Calculations on CdCu2SeSiTe3 (space group Cm) with hybrid DFT (HSE06) yield a volume of 26.8 Å³/atom.
Calculations on KTlH2I4 (space group I422) with B3LYP yield a computed smallest direct gap of 4.303 eV.
Calculations on Hg3Zn3S2Te4 (space group P3m1) with Stillinger-Weber (force field) yield an elastic constant C44 of 18.69 GPa, a Poisson's ratio (Hill average) of 0.351, a longitudinal speed of sound in a polycrystal of 3.442 km/s, a transverse speed of sound in a polycrystal of 1.648 km/s and an elastic Debye temperature of 182.4 K.
With DFT-PBEsol, we obtain for lutetium oxyselenide (space group P-3m1) (remark: without LO-TO splitting) a top optical phonon of 474 cm-1.
Calculations on Cu3PTe4 (space group P-43m) with DFT (r2SCAN) yield an energy of formation of -0.02 eV/atom.
Calculations on RhPd5 (space group P4/mmm) (-1% biaxial strain in the (100) plane) with TM yield a density of states within about 0.2 eV of the Fermi level of 1.968 states/eV per atom, an energy relative to the unstrained cell of 2.976 meV/atom and a mean in-plane stress, positive in tension of -3.150 GPa.
Calculations on AlMoNb4 (space group P4/mmm) with HISS yield a computed band gap of 0.00 eV.
With DFT-PBEsol, we obtain for AlPSeZn (space group R3m) a static permittivity of 10.3.